r²SCAN with hybrid band edges predicts that the amorphous Sc0.7Si0.3O1.41N0.16/gallium nitride interface (remark: a learned potential made the glass) has a valence band offset (barrier for holes from the semiconductor into the insulator) of 0.505 eV.

r²SCAN with hybrid band edges gives the amorphous Nb0.7Er0.3O2.2/4H-SiC interface (remark: a learned potential made the glass; 4f levels left out) a valence band offset (barrier for holes from the semiconductor into the insulator) of 2.414 eV.

r²SCAN with HSE06 band edges predicts that the interface between crystalline Hf3WC4 and amorphous hafnium oxide, with 4.5 interfacial O atoms per nm² (remark: a learned potential made the glass; doubtful) has a p-type Schottky barrier of 4.113 eV.

r²SCAN with hybrid band edges predicts that the amorphous Si0.8Sr0.2O1.31N0.33/gallium nitride interface (remark: a learned potential made the glass) has a valence band offset (barrier for holes from the semiconductor into the insulator) of 0.864 eV.